Computed values

Compound, Symmetry, Case, Theory, Remark, Surface energy [J/m2]
NbTaSb₂(010) slab, #44, 7.5 Å film, r2SCAN meta-GGA, doubtful: it includes the strain energy of another functional's geometry, 1.7
SnPbTe₂(010) slab, #12, 9.2 Å film, r2SCAN+rVV10, doubtful: it includes the strain energy of another functional's geometry, 0.4
MgZnO2, R3m, "(11-20) surface, 4.8 Å film", BLYP, doubtful: it includes the strain energy of another functional's geometry, 1.1
Co₂GeS₂Se(001) slab, #4, 11.1 Å film, DFT (PBE), doubtful: it includes the strain energy of another functional's geometry, 0.6
half-Heusler YAuSn, F-43m, "(110) surface, 11.7 Å film", DFT (PBE), doubtful: it includes the strain energy of another functional's geometry, 1.2
AgGaTe2, I-42d, "(110) surface, 6.7 Å film", r2SCAN+D3(BJ), doubtful: it includes the strain energy of another functional's geometry, 0.4
WTa₂CN₂(010) slab, #38, 8.8 Å film, DFT (PBEsol), -, 3.6
Sn₂CGe(112̄0) slab, #160, 3.9 Å film, DFT (PBEsol), -, 0.6
AlIn₂Sb₃(100) slab, #119, 6.9 Å film, PET-OMAD-S (machine-learned potential), -, 0.5
pyrite-type IrTe₂(001) slab, -, 9.8 Å film, PET-OMat-S (machine-learned potential), -, 0.4
Ga₃CuCo(112̄0) slab, #156, 6.2 Å film, DFT (PBE), -, 1.1
AlGaPSb(112̄0) slab, #160, 6.1 Å film, PET-MAD-S 1.6 (machine-learned potential), -, 0.7
B2 RhFe(110) slab, -, 10.6 Å film, DFT (PBE), -, 1.9
tetragonal NbLaO₄(001) slab, -, 8.8 Å film, DFT (PBE), -, 0.6
CaCrO4, I41/amd, "(110) surface, 5.2 Å film", DFT (PBE), doubtful, 0.4
ullmannite-type PdSbSe(001) slab, -, 12.6 Å film, r2SCAN+rVV10, doubtful: it includes the strain energy of another functional's geometry, 0.7
ScCu(010) slab, #63, 14.8 Å film, DFT (PBEsol), -, 1.3
InAlAsSb, P3m1, "(11-20) surface, 4.3 Å film", DFT (PBEsol), doubtful: it includes the strain energy of another functional's geometry, 0.4
Sc₂YLaO₆(010) slab, #8, 5.2 Å film, SevenNet-l3i5 (machine-learned potential), -, 1.1
AlGaP₂(112̄0) slab, #156, 5.8 Å film, DFT (PBE), -, 0.8
TaVC2, P4/mmm, "(110) surface, 4.4 Å film", PET-OMAD-S (machine-learned potential), -, 1.6
ScTaB2, Pmn21, "(100) surface, 9.4 Å film", DFT (PBEsol), -, 2.9
Nb₂Zr(010) slab, #69, 14.8 Å film, DFT (PBEsol), doubtful: it includes the strain energy of another functional's geometry, 1.9
Zr2TiNbN4, C2/m, "(010) surface, 7.9 Å film", DFT (PBEsol), doubtful: it includes the strain energy of another functional's geometry, 2.9